First-principles data

| Compound | Space group | Method | Result |
|---|---|---|---|
| CdHg₂Zn₃S₆ | Pmm2 | PET-OMat-S+D3(BJ) (machine-learned potential) | G_Hill 22.11 GPa; isotropic Young's modulus in the Voigt–Reuss–Hill (VRH) scheme 59.62 GPa; VRH Poisson's ratio 0.348; polycrystalline P-wave velocity 4.126 km/s; transverse sound velocity v_t of the polycrystalline aggregate 1.991 km/s; elastic-constant Debye temperature T_D 236.4 K |
| magnesium boron nitride (Mg₃BN₃) | P4/mmm | DFT (PBEsol) | G_Hill 50.69 GPa; isotropic Young's modulus in the Voigt–Reuss–Hill (VRH) scheme 133.2 GPa; elastic constant C11 277.4 GPa; elastic constant C12 21.69 GPa; elastic constant C13 51.54 GPa |
| ZrNbCGe | P-3m1 | PET-MAD-S 1.6 (machine-learned potential) | G_Hill 89.59 GPa; isotropic Young's modulus in the Voigt–Reuss–Hill (VRH) scheme 227.1 GPa; elastic constant C11 252.5 GPa; elastic constant C12 87.13 GPa; elastic constant C13 139.5 GPa; elastic constant C33 228.8 GPa |
| Ru10SiGe | C2/m | PET-OMat-S (machine-learned potential) | G_Hill 88.27 GPa; isotropic Young's modulus in the Voigt–Reuss–Hill (VRH) scheme 237.2 GPa; maximum phonon frequency at Γ (simulation cell) 245.0 cm^-1; VRH Poisson's ratio 0.344; polycrystalline P-wave velocity 5.780 km/s; transverse sound velocity v_t of the polycrystalline aggregate 2.822 km/s |
| CaSc₂Ni₃ | P4/mmm | PET-OMat-S (machine-learned potential) | G_Hill 33.36 GPa; isotropic Young's modulus in the Voigt–Reuss–Hill (VRH) scheme 87.46 GPa; elastic constant C11 118.2 GPa; elastic constant C12 57.52 GPa; elastic constant C13 53.09 GPa; elastic constant C33 129.8 GPa |
| Cd₂ZnSeTe₂ | I4̄m2 | Stillinger-Weber (force field) | G_Hill 22.57 GPa; isotropic Young's modulus in the Voigt–Reuss–Hill (VRH) scheme 58.67 GPa; elastic constant C11 82.40 GPa; elastic constant C12 28.02 GPa; elastic constant C13 36.22 GPa; elastic constant C33 72.96 GPa |
| Cu₄TeSe₅ | I4/m | SevenNet-l3i5 (machine-learned potential) | G_Hill 25.74 GPa; isotropic Young's modulus in the Voigt–Reuss–Hill (VRH) scheme 69.54 GPa; elastic constant C11 127.9 GPa; elastic constant C12 59.33 GPa; elastic constant C13 50.30 GPa; elastic constant C33 124.5 GPa |
| Ta₂Si₃C₄Ge | I4̄m2 | MACE-MPA-0 (machine-learned potential) | G_Hill 35.31 GPa; isotropic Young's modulus in the Voigt–Reuss–Hill (VRH) scheme 96.84 GPa; elastic constant C11 192.4 GPa; elastic constant C12 61.89 GPa; elastic constant C13 105.8 GPa; elastic constant C33 211.3 GPa |
| Ba₂SbBr | P4/mmm | MACE-MPA-0 (machine-learned potential) | G_Hill 15.50 GPa; isotropic Young's modulus in the Voigt–Reuss–Hill (VRH) scheme 38.63 GPa; elastic constant C11 40.42 GPa; elastic constant C12 22.68 GPa; elastic constant C13 5.51 GPa; elastic constant C33 83.02 GPa |
| SrPbCdO₂Br₂ | Cm | SevenNet-l3i5 (machine-learned potential) | G_Hill 13.95 GPa; isotropic Young's modulus in the Voigt–Reuss–Hill (VRH) scheme 36.64 GPa; VRH Poisson's ratio 0.313; polycrystalline P-wave velocity 2.958 km/s; transverse sound velocity v_t of the polycrystalline aggregate 1.543 km/s; elastic-constant Debye temperature T_D 177.6 K |
| Ti₆Zn₂C | P4/mmm | PET-MAD-S 1.6 (machine-learned potential) | G_Hill 55.05 GPa; isotropic Young's modulus in the Voigt–Reuss–Hill (VRH) scheme 143.6 GPa; elastic constant C11 220.4 GPa; elastic constant C12 83.58 GPa; elastic constant C13 90.69 GPa; elastic constant C33 148.8 GPa |
| Gd₃YIr₆Ga₂ | R3m | SevenNet-l3i5 (machine-learned potential) | G_Hill 41.96 GPa; isotropic Young's modulus in the Voigt–Reuss–Hill (VRH) scheme 116.1 GPa; maximum phonon frequency at Γ (simulation cell) 227.7 cm^-1; energy of mixing ΔE_mix (reference states: Y₂Ir₃Ga and Gd₂Ir₃Ga, both in space group R3̄m) 0.352 meV/atom; VRH Poisson's ratio 0.383; polycrystalline P-wave velocity 3.978 km/s |
| Nb₆C₃N | R3 | MACE-MPA-0 (machine-learned potential) | G_Hill 109.0 GPa; isotropic Young's modulus in the Voigt–Reuss–Hill (VRH) scheme 288.0 GPa; elastic constant C11 400.7 GPa; elastic constant C12 187.8 GPa; elastic constant C13 204.9 GPa; elastic constant C33 412.9 GPa |
| SnGe₄Si | Imm2 | DFT-LDA | G_Hill 50.00 GPa; isotropic Young's modulus in the Voigt–Reuss–Hill (VRH) scheme 121.1 GPa; VRH Poisson's ratio 0.211; H_V (empirical estimate) 7.550 GPa; polycrystalline P-wave velocity 5.109 km/s; transverse sound velocity v_t of the polycrystalline aggregate 3.092 km/s |
| HfSnGe₂O₈ | Cm | SevenNet-0+D3(BJ) (machine-learned potential) | G_Hill 55.41 GPa; isotropic Young's modulus in the Voigt–Reuss–Hill (VRH) scheme 149.5 GPa; VRH Poisson's ratio 0.349; polycrystalline P-wave velocity 6.103 km/s; transverse sound velocity v_t of the polycrystalline aggregate 2.938 km/s; elastic-constant Debye temperature T_D 426.0 K |
| Y₄Ga₂N | I4/mmm | PET-MAD-S 1.6 (machine-learned potential) | G_Hill 42.65 GPa; isotropic Young's modulus in the Voigt–Reuss–Hill (VRH) scheme 107.5 GPa; elastic constant C11 160.2 GPa; elastic constant C12 40.44 GPa; elastic constant C13 41.53 GPa; elastic constant C33 113.2 GPa |